Simulation summary

We ran DFT-r2SCAN on NaAuS2O8 [P21/c] and found that its calculated widest gap near the Fermi level is 3.175 eV and its calculated gap between filled and empty levels is 2.265 eV.

We ran optB88-vdW on a neutral Se vacancy (V_Se) (site 3 of 3) in ordered GaSe0.5S0.5 [Cm] (36-atom cell) and found that its calculated widest gap near the Fermi level is 0.765 eV and its calculated gap between filled and empty levels is 0.765 eV.

We ran HISS+SOC on InCaCsBr6 [P312] and found that its calculated widest gap near the Fermi level is 4.580 eV and its calculated gap between filled and empty levels is 4.580 eV.

We ran BEEF-vdW on NbSi15N16O8 [P1] and found that its calculated widest gap near the Fermi level is 2.756 eV and its calculated gap between filled and empty levels is 0.623 eV.

When Ag3Rb2FrSb2 [R-3m] is calculated with CAM-B3LYP, the calculated widest gap near the Fermi level is 4.247 eV and the calculated gap between filled and empty levels is 4.247 eV.

We ran DFT-HSE06 on Na2H6N4C4O5F [Cm] (middle pair) and found that its calculated widest gap near the Fermi level is 3.100 eV and its calculated gap between filled and empty levels is 3.100 eV.

We ran DFT-PBEsol on a Ta dopant on a Se site (Ta_Se) in CuSeO4 (copper(II) selenate) [C2/c] (1 in 6) and found that its calculated widest gap near the Fermi level is 1.164 eV and its calculated gap between filled and empty levels is 0.000 eV.

We ran HISS on Zn-kapellasite (H6Cu3ZnO6Cl2) and found that its calculated widest gap near the Fermi level is 4.914 eV, its calculated gap between filled and empty levels is 4.914 eV and its largest spin moment on one atom is 0.797 μB.

When a sheet of Bi2Te3 is calculated with HSE12, the calculated widest gap near the Fermi level is 1.843 eV and the calculated gap between filled and empty levels is 1.843 eV.

When S substituting for Te in Ba2GeTe2F2 [P-4m2] (1 in 8) is calculated with DFT-HSE06, the calculated widest gap near the Fermi level is 0.871 eV and the calculated gap between filled and empty levels is 0.871 eV.

We ran DFT-HSE06 on a neutral As vacancy (V_As) (site 2 of 4) in GaIn6As7 [I-4m2] (28-atom cell) and found that its calculated widest gap near the Fermi level is 0.292 eV and its calculated gap between filled and empty levels is 0.000 eV.

When a Bi dopant on a Hg site (Bi_Hg) (site 2 of 3) in ordered Cd0.2Hg0.6Zn0.2Te [C2] (1 in 9) is calculated with r2SCAN+SOC, the calculated widest gap near the Fermi level is 0.392 eV and the calculated gap between filled and empty levels is 0.000 eV.